First-principles data

| compound | symmetry | case | functional | remark | calculated band-gap energy [eV] | lab value |
|---|---|---|---|---|---|---|
| C7H9NO2S | P1 | under 3 GPa | HSE06+D3 | - | 4.87 | - |
| Pt4SnS10 | C2/m | under 4.5 GPa | TM | - | 0.31 | - |
| InNiCo2 | P4/mmm | - | HSEsol | - | 0.00 | - |
| rock-salt GaN | Fm-3m | (110)-plane biaxial strain: +1.5%, cell clamped out of plane | DD-RSH-CAM | - | 2.09 | unstrained GaN (2H, P63mc): band gap = 3.4 eV |
| zinc-blende MgSe | - | - | HSEsol | - | 3.52 | band gap = 4.0 eV (zincblende) |
| InAg2AuLa4 | R-3m | - | HSE06 hybrid DFT | - | 0.00 | - |
| V6MnCo | Cmmm | +1.5% biaxial strain in the (010) plane, other dimensions held | HSE06 hybrid DFT | - | 0.00 | - |
| Ca2Ti2O5 | P4/mmm | - | DFT-LDA | - | 0.00 | - |
| MnCo7 | Fm-3m | at 6 GPa | OFR2 | - | 0.00 | - |
| CdSn2Pb2S5 | R3m | - | DFT (PBEsol) | doubtful: the gap is so narrow that the bands may be crossed or inverted | 0.08 | - |
| SnAuCu | I4/mmm | under biaxial strain of +1% in the (001) plane | v2-sregTM | - | 0.00 | - |
| NiIr5 | Cmmm | lattice parameters set to Ir5Pt values | DFT (PBEsol) | - | 0.00 | - |
| GaAg2ScS4 | C2 | I-4 ordering | HSE06 hybrid DFT | - | 2.98 | - |
| CdSbO2F | P21/m | +2% uniaxial strain along [010] | HSE06+D3 | - | 3.10 | - |
| ScCrO4 | I41/amd | spins alternating (001) planes | r2SCAN meta-GGA | - | 0.00 | - |
| Al5ScIn2N8 | Cm | - | r2SCAN+D3(BJ)-ATM | - | 2.46 | - |